Computed values

* the aqueous cleavage of the In-O bond of In(OH)F(H2O)-OIn(OH)2(H2O) (a cluster model of In2O3) by acid hydrolysis with H3O⁺, 3 further explicit waters, etchant at 1 mol/L, hydrolysis: ωB97M-V/SMD//B3LYP-D4 (remark: this method missed its lab check; includes the metal's uptake of water; the metal may hold too few waters; forms with a further bridge, which can be much lower, were left out) relative electronic energy of the In–O cleavage transition state (separated reactants as zero) -119.4 kJ mol⁻¹, electronic energy ΔE of the product complex referenced to the free reactants -137.2 kJ mol⁻¹